Calculations on KNiCoCl6 (P312) with r²SCAN+U+rVV10 yield a calculated energy gap of 2.16 eV. Calculations on AgGaGe2O6 (C2/c) with r²SCAN + spin-orbit coupling yield a spin-orbit-induced spin splitting in the valence band of 0.00 meV, an α (VB spin splitting) of 0.00 eV Å, a SOC-induced conduction-band spin splitting of 0.00 meV and a conduction-band spin-splitting coefficient α of 0.00 eV Å. With r2SCAN, we obtain for NbWFe4 (P-3m1, trigonal) a Nb local moment of -0.28 μB and a W local moment of 0.14 μB. Calculations on Ba3Rh2Sn4 (C2/m, monoclinic) with r2SCAN yield a ρλ along the worst axis of 55.7 ×10⁻¹⁶ Ω m². With r²SCAN+rVV10, we obtain for NpHBr6 (C2/m, monoclinic) a size of the spin moment per neptunium atom with spin-orbit interaction included of 2.17 μB. With r²SCAN+rVV10, we obtain for Sr2Bi2S5 (P-3m1) a bulk modulus B0 of 40 GPa. With r2SCAN, we obtain for SrPdAg (Cmcm, orthorhombic) a mean Bader basin volume V_Bader of Sr of 19.7 Å^3, a mean Bader basin volume V_Bader of Pd of 26.3 Å^3 and a mean Bader basin volume V_Bader of Ag of 23.6 Å^3. Calculations on Rh4Ge3P (Pm) with r2SCAN yield a phosphorus electric field gradient (Vzz) of -4.24 ×10²¹ V/m² and an EFG asymmetry (P) of 0.46. Calculations on NbCoPd (Cmcm, orthorhombic) with r2SCAN yield a second-order elastic constant C11 of 209 GPa, a second-order elastic constant C12 of 200 GPa, a second-order elastic constant C13 of 142 GPa, a second-order elastic constant C22 of 313 GPa, a second-order elastic constant C23 of 128 GPa and a second-order elastic constant C33 of 316 GPa. Calculations on Hf2VPd4As4 (Pm, monoclinic) with r2SCAN yield a size of the spin moment per vanadium atom with spin-orbit interaction included of 1.69 μB and a total ms (with SOC) of 1.37 μB per formula unit. With GW (G0W0 from HSE06), we obtain for CaLaO2(O2) (Cm, monoclinic) a calculated direct band gap of 3.33 eV, an energy separation between the spin-up and spin-down valence band maxima of 0.11 eV, an abs(E_CBM↑ − E_CBM↓) of 3.53 eV, a QP weight at the VBM of 0.76 and a quasiparticle residue at the bottom of the conduction band of 0.76. With r2SCAN, we obtain for Mg6NiRh2 (P42/mnm) a 400–700 nm absorption cross section per volume of a sphere in water in the small-particle limit of 22 μm²/μm³ and a 700–1350 nm absorption cross section per volume of a sphere in water in the small-particle limit of 6.1 μm²/μm³. Calculations on Ba2MgAg3Sb4 (P-4m2, tetragonal) with r²SCAN+rVV10 yield a density of states at the Fermi level of 0.10 per eV per atom. With r2SCAN, we obtain for NbV5Mo6 (Immm, orthorhombic) a density of states at the Fermi level of 0.62 per eV per atom. With r2SCAN, we obtain for RhSnSb (P2_1/c, monoclinic) an atomic volume of 21.7 Å³/atom. Calculations on CeP2O6F2 (P-3m1, trigonal) with r²SCAN + spin-orbit coupling yield a spin-orbit-induced spin splitting in the valence band of 0.00 meV, an α (VB spin splitting) of 0.00 eV Å, a SOC-induced conduction-band spin splitting of 0.00 meV and a conduction-band spin-splitting coefficient α of 0.00 eV Å.